Simulation summary

compound & space group & case & theory & conduction band minimum below the vacuum level [eV] \\
\hline
Y5Ir2O12 & C2/m & (001) surface, ending in Y over 2 O, from the bulk band edges & DFT-HSE06 & 1.44 \\